Calculated properties

[PBEsol] GaAl3P3Sb in R3m: elastic constant C13 = 40.96 GPa, elastic constant C33 = 145.5 GPa, elastic constant C44 = 36.76 GPa, Poisson's ratio (Hill average) = 0.269, Vickers hardness (empirical estimate) = 6.222 GPa, longitudinal speed of sound in a polycrystal = 6.195 km/s
[vdW-DF2] tetragonal Hg2SiS4 in I-42m (remark: without LO-TO splitting): highest zone-center phonon = 461 cm-1
[HSE06] rhombohedral Ga5N4As in R3m: density of states within about 0.2 eV of the Fermi level = 0.036 states/eV per atom
[MS-B86bl] orthorhombic Mn2Pd4SiGe in Amm2, spins alternating (010) planes (remark: doubtful: it includes the strain energy of another functional's geometry): energy relative to the ferromagnetic start = 10.67 meV per Mn atom
[PBEsol] rhombohedral Hf3Mo2C2N3 in R3m, at 5 GPa: density of states within about 0.2 eV of the Fermi level = 0.453 states/eV per atom
[PBEsol] tetragonal La2Pd3ZnSb4 in P-4m2, on the lattice of La2Ni3ZnSb4: density of states within about 0.2 eV of the Fermi level = 0.324 states/eV per atom
[PBEsol] cubic CaZn in Pm-3m: volume = 23.6 Å³/atom
[r2SCAN] tetragonal Cs2MnBr4 in I4/mmm, on the lattice of Cs2MnCl4: elastic constant C11 = 67.15 GPa, elastic constant C12 = 25.90 GPa, elastic constant C13 = 24.35 GPa, elastic constant C33 = 72.97 GPa, elastic constant C44 = -5.21 GPa, largest spin moment on one atom = 4.549 μB